DFT results

crystal; system; method; remark; result
pair of neutral Br and Kr atoms in vacuum; head-on approach along the lowest potential curve found, at the stated c.m. energy; scalar-relativistic PBE0; not checked against measurements; "closest-approach distance at 1000 eV 0.620 Å; closest-approach distance at 3000 eV 0.4348 Å"
gas-phase reaction Hf(CH3)2Cp2 + B(OH)(OSiH3)2 → Hf(OB(OSiH3)2)(CH3)Cp2 + CH4; "second reactant: a molecular model of boron's hydroxyl; surface modeled: silica"; ωB97X-D3(BJ); -; "interatomic distance R(Hf-O) of the newly created bond in the first product 1.99 Å; Mayer's bond order for the new hafnium-oxygen bond in the first-listed product 0.87; Hirshfeld charge q(Hf) in the first product 0.59 e; length of the newly formed H–C bond in the second product 1.10 Å; Mayer bond order between the newly bonded H and C atoms in the second product 1.00"
pair of neutral B and Hg atoms in vacuum; lowest electronic state found, relative to the separated-atom limit; scalar-relativistic CCSD(T); not checked against measurements; "interatomic potential at 0.2 Å 6350.2 eV; interatomic potential at 0.25 Å 3927.7 eV; interatomic potential at 0.3 Å 2589.2 eV; interatomic potential at 0.35 Å 1761.3 eV; interatomic potential at 0.4 Å 1232.2 eV; interatomic potential at 0.45 Å 888.2 eV"
Mo(110)-(2×1) with 0.5 ML of O in threefold hollow sites; "O atom (in CO; bonded to C) of reacted Mo(CO)6 (split into C5MoO5 (on Mo and O) and CO (on Mo)), coverage 0.89 × 10¹⁴ cm⁻²"; r2SCAN+rVV10; other products may be lower; "bonded O–C distance 1.16 Å; height relative to the topmost heavy atom of the surface before adsorption 1.7 Å"